Calculated properties

When largely disordered LuTa on an a-HfO₂ substrate, with 2 interfacial O atoms per nm² is calculated with r2SCAN (remark: a learned potential made the glass; this method failed its lab check), the effective work function is 3.559 eV.

We ran r2SCAN on Al₃Ta on an a-ZrO₂ substrate (remark: a learned potential made the glass; this method failed a lab check: effective work function on HfO₂) and found that its effective work function is 3.647 eV.

When crystalline Ti on an a-HfO₂ substrate, with 2 interfacial O atoms per nm² is calculated with r2SCAN (remark: a learned potential made the glass; this method failed its lab check), the effective work function is 3.589 eV.

When Zr₃V on an a-HfSiO₄ substrate is calculated with r2SCAN (remark: a learned potential made the glass; this method failed a lab check: effective work function on HfO₂), the effective work function is 3.880 eV.

When crystalline NbN on an a-HfO₂ substrate, with 2 interfacial O atoms per nm² is calculated with r2SCAN (remark: a learned potential made the glass; this method failed its lab check), the effective work function is 4.453 eV.

When crystalline MoWN₂ on an a-ZrO₂ substrate, with 7 interfacial O atoms per nm² is calculated with r2SCAN (remark: a learned potential made the glass; this method failed its lab check), the effective work function is 4.372 eV.

We ran r2SCAN on crystalline MoTaN₂ on an a-ZrO₂ substrate, with 4.5 interfacial O atoms per nm² (remark: a learned potential made the glass; this method failed its lab check) and found that its effective work function is 4.687 eV.

When crystalline Zr3Lu on amorphous ZrO2 with 4.5 O/nm² between them is calculated with r2SCAN (remark: a learned potential made the glass; this method failed its lab check), the effective work function is 3.386 eV.

When NiTc on amorphous SiO2 is calculated with r2SCAN (remark: a learned potential made the glass), the effective work function is 4.396 eV, the work function of the parted electrode is 4.513 eV and the unrelaxed work of separation is 0.873 J/m².

When Ti₃La on an a-HfO₂ substrate is calculated with r2SCAN (remark: a learned potential made the glass; this method failed a lab check: effective work function on HfO₂), the effective work function is 3.339 eV.

When crystalline HfNbN₂ on an a-ZrO₂ substrate, with 4.5 interfacial O atoms per nm² is calculated with r2SCAN (remark: a learned potential made the glass; this method failed its lab check), the effective work function is 4.420 eV.

We ran r2SCAN on largely disordered Sr₃Rh on an a-ZrO₂ substrate (remark: a learned potential made the glass; this method failed its lab check) and found that its effective work function is 3.404 eV.

We ran r2SCAN on Ti₃Be on an a-SiO₂ substrate (remark: a learned potential made the glass) and found that its effective work function is 3.663 eV, its work function of the parted electrode is 3.463 eV and its unrelaxed work of separation is 3.306 J/m².

When largely disordered NiSr on amorphous HfO2 is calculated with r2SCAN (remark: a learned potential made the glass; this method failed its lab check), the effective work function is 3.323 eV.

When crystalline Ni₃Ti on an a-HfO₂ substrate is calculated with r2SCAN (remark: a learned potential made the glass; this method failed its lab check), the effective work function is 4.045 eV.

When crystalline Hf₃VC₄ on an a-HfO₂ substrate, with 7 interfacial O atoms per nm² is calculated with r2SCAN (remark: a learned potential made the glass; this method failed its lab check), the effective work function is 3.722 eV.

We ran r2SCAN on NbY on an a-Al₂O₃ substrate (remark: a learned potential made the glass; this method failed a lab check: effective work function on HfO₂) and found that its effective work function is 3.343 eV.

When FeTi on an a-Al₂O₃ substrate is calculated with r2SCAN (remark: a learned potential made the glass; this method failed a lab check: effective work function on HfO₂), the effective work function is 3.539 eV.

When crystalline CuRu on an a-Al₂O₃ substrate, with 7 interfacial O atoms per nm² is calculated with r2SCAN (remark: a learned potential made the glass; this method failed its lab check), the effective work function is 6.252 eV.

When crystalline NbVN₂ on an a-ZrO₂ substrate, with 7 interfacial O atoms per nm² is calculated with r2SCAN (remark: a learned potential made the glass; this method failed its lab check), the effective work function is 5.257 eV.

When crystalline Nb₃ZrC₄ on an a-ZrO₂ substrate, with 7 interfacial O atoms per nm² is calculated with r2SCAN (remark: a learned potential made the glass; this method failed its lab check), the effective work function is 3.929 eV.

We ran r2SCAN on largely disordered Y₃Mg on an a-ZrO₂ substrate (remark: a learned potential made the glass; this method failed its lab check) and found that its effective work function is 3.575 eV.

When AlW on an a-HfO₂ substrate is calculated with r2SCAN (remark: a learned potential made the glass; this method failed a lab check: effective work function on HfO₂), the effective work function is 3.657 eV.

We ran r2SCAN on largely disordered Ni₃Lu on an a-Al₂O₃ substrate, with 7 interfacial O atoms per nm² (remark: a learned potential made the glass; this method failed its lab check) and found that its effective work function is 4.203 eV.

When largely disordered IrZr on an a-ZrO₂ substrate is calculated with r2SCAN (remark: a learned potential made the glass; this method failed its lab check), the effective work function is 3.722 eV.

We ran r2SCAN on MoTi on an a-SiO₂ substrate (remark: a learned potential made the glass) and found that its effective work function is 3.861 eV, its work function of the parted electrode is 3.611 eV and its unrelaxed work of separation is 2.848 J/m².

We ran r2SCAN on largely disordered ZnZr on an a-HfO₂ substrate, with 4.5 interfacial O atoms per nm² (remark: a learned potential made the glass; this method failed its lab check) and found that its effective work function is 3.549 eV.

We ran r2SCAN on ScW on amorphous ZrO2 (remark: a learned potential made the glass; this method failed a lab check: effective work function on HfO₂) and found that its effective work function is 3.628 eV.

We ran r2SCAN on Re₃Ti on an a-HfO₂ substrate (remark: a learned potential made the glass; this method failed a lab check: effective work function on HfO₂) and found that its effective work function is 3.843 eV.

We ran r2SCAN on largely disordered AuTi on amorphous HfSiO4 with 7 O/nm² between them (remark: a learned potential made the glass; this method failed its lab check) and found that its effective work function is 4.624 eV.

We ran r2SCAN on crystalline Ta₃MoN₄ on an a-HfO₂ substrate, with 7 interfacial O atoms per nm² (remark: a learned potential made the glass; this method failed its lab check) and found that its effective work function is 5.235 eV.

We ran r2SCAN on ZrSi₃ on an a-ZrO₂ substrate (remark: a learned potential made the glass; this method failed a lab check: effective work function on HfO₂) and found that its effective work function is 3.898 eV.